According to RPBE//rev-vdW-DF2, the breakdown of surface-bound CHOH to adsorbed CH and OH fragments on (010)-oriented ScSi (Sc/Si surface termination, unit cell edges c < a < b) has an ETS − EIS, with the adsorbed reactant as initial state of 0.10 eV.
At the r²SCAN+rVV10 level, the band of the bend of CH bonded to two C and Mg (the 4th highest in wavenumber of 4 such; 3 modes per cell) at the reacting site after the step O-SiMe3* + MgCp2 → O-Mg(C5H5)* + Si(C5H5)Me3 (earlier: SiMe3(NMe2) binds at O-H and loses NMe2 as HNMe2) on hydroxylated α-cristobalite SiO2(101) (single silanols, 4.9 OH/nm²) (1.6 nm² per periodic cell) (remark: not checked against measurements; the product may have lower forms) shows an IR band intensity per simulation cell (electric field along the surface normal) of 200 km/mol.
At the HSE06 level, the Ga_As substitutional defect near the HfO2/GaAs(110) interface (IF 1, upper (110) GaAs face against HfO2, depth 3.1 Å in GaAs, NN: 4 Ga) (remark: one site in one model; a metastable level; includes a wider rearrangement of the stack; not converged with the cell's size; this method missed its lab check) shows a Fermi level position above the GaAs VBM where the stable charge state changes between +2 and +1 of 0.24 eV, a (+2/+1) charge transition level below the CBM of GaAs of 1.01 eV, a (+2/+1) charge transition level above the VBM of amorphous HfO2 of 3.69 eV and an energy from the +2/+1 transition level up to the amorphous HfO2 CBM of 1.86 eV.
At the HISS level, a pristine Si-O bond near the interface of HfO2/SiO2 on Si-lattice-strained Si0.75Ge0.25(001) (1.7 Å into the amorphous SiO2 from interface 1, the upper (001) face of Si0.75Ge0.25 against SiO2, total charge 0, reaction: among the atoms of Si-O + H2, a step that breaks Hf-H and H-H and forms O-H and Si-H) (remark: one path at one site in one model; a more direct path may be much lower; not checked against measurements) shows a TS energy referenced to the separated reactants, neutral site and gas-phase H2 of 2.84 eV.
According to HSE06 on r²SCAN geometries, an O atom (bonded to 4 In; 3.50 Å from the defect) at interstitial H (charge -1; as a hydroxyl; nearest metals In at 2.4 Å, In at 2.5 Å, Zn at 2.6 Å, In at 2.7 Å and In at 2.8 Å) in amorphous In-Zn oxide (In:Zn = 2:1) (remark: such values missed their lab check; a learned potential made the glass; it may ionize in a larger cell; metals trap two of the electrons, and in HSE06 such forms are almost never as stable as charge +1; includes a lasting rearrangement of the glass) has a NQCC C_Q for ¹⁷O of 3.21 MHz.
At the DD-PBE0 on HSE06 geometries level, the magnesium-magnesium pair (Mg_Ti–Mg_Ti) in rutile (TiO2) (charge -1, spin 1/2, about C1 symmetry, nucleus: O with 1 O at 1.32 Å, 1 Mg at 2.07 Å and 1 Ti at 2.16 Å, with the most spin) (remark: this charge is never the stable one) shows an isotropic ¹⁷O hyperfine constant A_iso of -33.3 MHz, an anisotropic part b of the ¹⁷O hyperfine interaction (A∥ = a_iso + 2b) of -80.1 MHz and a N↑ − N↓ in the atom's Voronoi cell of 0.460 electrons.
At the HSE06 level, O interstitial near the amorphous HfO2/amorphous Al2O3 interface (0.9 Å deep in amorphous Al2O3 measured from interface 2, site bonded to 2 O for charge +2 and to 2 Al + 2 Hf for charge -2, Fermi level at the VBM of amorphous HfO2, O2 molecules as reservoir) (remark: one site in one model; the defect moves or rebonds away from this site; not converged with the cell's size; not checked against measurements) shows a formation energy, charge state 0 of 1.13 eV and a formation energy, charge state -2 of 4.45 eV.
At the HSE06 level, O interstitial near the amorphous HfO2/amorphous In2O3 interface (1.0 Å deep in a-In2O3 from interface 1, coordination 1 Hf + 2 In (q = +2), 2 Hf + 2 In (q = -2)) (remark: one site in one model; the glass itself may hold the carrier; the defect moves or rebonds away from this site; not converged with the cell's size; this method missed its lab check) shows a (+2/0) charge transition level above the VBM of amorphous In2O3 of 1.23 eV, an energy from the +2/0 transition level up to the amorphous In2O3 CBM of 0.81 eV, a (+2/0) charge transition level above the VBM of amorphous HfO2 of 1.51 eV and an energy from the +2/0 transition level up to the amorphous HfO2 CBM of 4.04 eV.
According to LAK on r²SCAN geometries, P63mc 4H-SiC with 1.56% substitution of Si by O (7.6×10²⁰ cm⁻³) (neutral dopants in a periodic cell, on a hexagonal site adjacent to 4 C, pure-host r2SCAN lattice, site symmetry m, spin-orbit coupling excluded) (remark: not checked against measurements; another form is close in energy, and other methods may prefer it) has a majority-spin VB edge shift (doped − undoped), lowest split level of -0.039 eV, a majority-spin VB edge spectral weight in the lowest split component of 19 %, a shift due to doping of the second-lowest majority-spin level arising from the splitting of the valence band maximum (VBM) of 0.016 eV, a majority-spin spectral weight of the second-lowest VBM sublevel of 27 %, a doping-induced shift of the third-lowest level of the split top of the valence band, majority-spin of 0.074 eV and a SW of the third-lowest valence-band-edge sublevel, majority spin of 43 %.
At the RPBE level, Mg at the coincidence interface of Ru(0001) with N-terminated wurtzite AlN(000-1) (one solute atom per 0.76 nm², matched at 4:3 surface cells, rotated by 30°, AlN strained by 0.5% and 0.5%) (remark: the same calculation in r2SCAN missed its lab check; an idealized interface, with no sites tried inside the AlN; includes a transfer of charge that parted faces wouldn't have) shows a Rice-Wang ΔW_sep per solute, solute retained on the cleaved AlN surface (< 0 embrittling) of -2.49 eV.
At the r²SCAN+rVV10 with HSE06 band edges level, manganese at the arsenic position in monoclinic As2Te3 (Wyckoff position 4i, 6-fold coordinated by Te at 2.88 Å on average, chemical potentials chosen to minimize the formation energy, μ_Mn = -1.32 eV and μ_As = 0 eV referenced to the elements) (remark: not checked against measurements) shows a defect formation energy ΔHD,q (q = +1, EF = EV) of -0.02 eV, a defect formation energy ΔHD,q (q = 0, EF = EV) of 0.29 eV, a defect formation energy ΔHD,q (q = -1, EF = EV) of 0.68 eV and a formation energy with the Fermi level at midgap of 0.29 eV.
At the r²SCAN level, a pair of substitutional Co and Ti atoms on the Cu sublattice of cubic Cu [Fm-3m, no. 225] (supercell of 108 sites, antiferromagnetically aligned pair, relaxed distance 2.48 Å, unrelaxed 2.53 Å, 4 shared host neighbours) shows a shortest titanium-copper distance of 2.56 Å and a displacement of Ti from the ideal lattice site of 0.04 Å.
According to r²SCAN+rVV10, the reaction Si-H* + TaCl5 → Si-Cl* + TaHCl4 (ligand's swap with surface hydrogen) on H/Si(100)-(2×1) with one H at each end of every dimer (A_cell = 1.18 nm²) (remark: not checked against measurements) has an E(pre-reaction complex) − E(surface) − E(gas-phase reactant) of -0.77 eV, an overall reaction energy ΔE (isolated reactants → isolated products) of 0.37 eV, a ΔE (separated reactants → adsorbed products, before desorption) of -0.07 eV and a volatile by-product desorption energy of 0.44 eV.
At the RPBE on r²SCAN geometries level, interstitial F at the I2 stacking fault on (0001) in Re [P63/mmc] (remark: not checked against measurements) shows a ΔE_seg, most favourable site in the fault, negative values favouring segregation of -0.876 eV.
According to PBEsol on r²SCAN geometries, vacancy-mediated migration of osmium in cubic Ni3Si [Pm-3m, no. 221] (substitutional on the Ni site, paired with V_Ni) (remark: not checked against measurements; activation energies built on it missed their lab check) has an activation energy for migration in three dimensions of 1.38 eV and a highest saddle-point energy for solute jumps, relative to the most stable solute–vacancy pair of 1.38 eV.
According to r²SCAN+rVV10, initially bare NiAl(110), after adsorbing 17.3 N per nm² (0.92 nm² cell) (remark: a rebuilt layer, which a real surface needn't reach; r2SCAN+rVV10's magnetism here may be an artefact) has a Q_Bader (mean, before modification) of surface Al that ends up bonded to 2 added N of 2.00 e and an avg. Al-Ni back bond length, surface before modification, intact bonds, surface Al with 2 added N of 2.458 Å.